DFT results

Within r²SCAN+DMFT on the frontier bands at 1100 K, perovskite CaTcO$_3$ (bands: r2scan, kelvin: 1100) is found to have an instantaneous m$_{loc}$ along one axis (DMFT, frontier bands) of 2.91 μB.
Within r²SCAN+DMFT on the frontier bands at 600 K with U = 4.7 eV and J = 0.48 eV, layered perovskite Sr$_2$VO$_4$ (u: 4.7, j: 0.48, bands: r2scan, kelvin: 600) is found to have an instantaneous m$_{loc}$ along one axis (DMFT, frontier bands) of 1 μB.